When conduction electrons in lanthanum oxide bromide in P4/nmm is calculated with HSE06+SOC, the Seebeck coefficient at 600 K and a carrier concentration of 1e+18 cm⁻³ is -522 uV/K, the Seebeck coefficient at 600 K and a carrier concentration of 1e+19 cm⁻³ is -326 uV/K and the Seebeck coefficient at 600 K and a carrier concentration of 1e+20 cm⁻³ is -147 uV/K.
When positive charge carriers (holes) in YBiS3 in P2_1/m is calculated with HSE06+SOC, the Seebeck coefficient at 600 K and a carrier concentration of 1e+18 cm⁻³ is 559 uV/K, the Seebeck coefficient at 600 K and a carrier concentration of 1e+19 cm⁻³ is 362 uV/K, the Seebeck coefficient at 600 K and a carrier concentration of 1e+20 cm⁻³ is 176 uV/K and the Seebeck coefficient at 600 K and a carrier concentration of 1e+21 cm⁻³ is 57 uV/K.
When conduction electrons in Sb3AsTe6 in P2_1/m is calculated with HSE06+SOC, the Seebeck coefficient at 600 K and a carrier concentration of 1e+18 cm⁻³ is -199 uV/K, the Seebeck coefficient at 600 K and a carrier concentration of 1e+19 cm⁻³ is -222 uV/K, the Seebeck coefficient at 600 K and a carrier concentration of 1e+20 cm⁻³ is -100 uV/K and the Seebeck coefficient at 600 K and a carrier concentration of 1e+21 cm⁻³ is -36 uV/K.
We ran r2SCAN+SOC on conduction electrons in Y3SbO3 in C2/m (remark: The undoped crystal's own electrons and holes change the coefficient by 10 μV/K or more up to 10¹⁹ per cm³ at 600 K and up to 10²⁰ at 900 K, and the second set's often at heavier doping and lower temperature too. Those values, of which some even have their sign reversed, hang on the gap, and on giving electrons and holes the same relaxation time. r2SCAN usually makes a gap too narrow. HSE06 gives these bands a gap of 0.95 eV) and found that its Seebeck coefficient at 600 K and a carrier concentration of 1e+18 cm⁻³ is 96 uV/K, its Seebeck coefficient at 600 K and a carrier concentration of 1e+19 cm⁻³ is -531 uV/K, its Seebeck coefficient at 600 K and a carrier concentration of 1e+20 cm⁻³ is -356 uV/K and its Seebeck coefficient at 600 K and a carrier concentration of 1e+21 cm⁻³ is -154 uV/K.